HSE06 gives Ru₃Ni₃GeSi₅ (P4mm, no. 99) a V/N of 12 Å^3/atom.

r2SCAN gives CdSnBi2 (Fm-3m) (at 6 GPa) a V/N of 26 Å^3/atom.

PBEsol predicts that YLuCd₂P₂O₂ (P2/m, no. 10) has a V/N of 18 Å^3/atom.

r²SCAN+D3(BJ) predicts that P₈O₉ (R3̄m, no. 166) has a V/N of 13 Å^3/atom.

PET-OMat-S (machine-learned potential) predicts that Fe₂Pt₂PdNi₂ (C2/m, no. 12) has a V/N of 13 Å^3/atom.

MS-B86bl gives BiSF (P4/nmm) a V/N of 18 Å^3/atom.

r2SCAN gives Re₂AlGaSi₂ (P2₁/m, no. 11) a V/N of 14 Å^3/atom.

HSE06+D3 gives Zr3PtS2Se6 (P2/m) a V/N of 24 Å^3/atom.

PBEsol gives CaIn₂SiO₆ (Cc, no. 9) (external pressure of 2 GPa) a V/N of 13 Å^3/atom.

HSE06 gives GaAl₂P₂As (P3m1, no. 156) a V/N of 21 Å^3/atom.

HSE06 gives MgLi8 (I4/mmm) a V/N of 21 Å^3/atom.

HSE06 gives CsCdCoH6 (P312) (at 9 GPa) a V/N of 11 Å^3/atom.